Calculated properties

Pt2Ni2GeSi3 [Pm]; GGA-PBEsol; d<sub>min</sub>(Pt–first shell) 2.375 Å; maximum distance from Pt to its first-shell neighbors 2.851 Å
PtPdSi<sub>2</sub> [#11]; GGA-PBEsol; d<sub>min</sub>(Pt–first shell) 2.430 Å; maximum distance from Pt to its first-shell neighbors 2.916 Å
PtPd4CoSi3 [Pm]; GGA-PBEsol; d<sub>min</sub>(Pt–first shell) 2.539 Å; maximum distance from Pt to its first-shell neighbors 2.832 Å
PtNiGeSi [Pm]; GGA-PBEsol; d<sub>min</sub>(Pt–first shell) 2.373 Å; maximum distance from Pt to its first-shell neighbors 2.935 Å
Co2PtNiSi4 [Pm]; GGA-PBE; d<sub>min</sub>(Pt–first shell) 2.398 Å; maximum distance from Pt to its first-shell neighbors 2.850 Å
Pt3PdGeSi3 [Pm]; DFT-LDA; d<sub>min</sub>(Pt–first shell) 2.399 Å; maximum distance from Pt to its first-shell neighbors 2.944 Å
PtHfS<sub>4</sub> [#10]; PBE+D3(BJ); d<sub>min</sub>(Pt–first shell) 2.415 Å; maximum distance from Pt to its first-shell neighbors 2.439 Å
PtPdF8 [C2]; GGA-PBE; d<sub>min</sub>(Pt–first shell) 1.891 Å; maximum distance from Pt to its first-shell neighbors 2.041 Å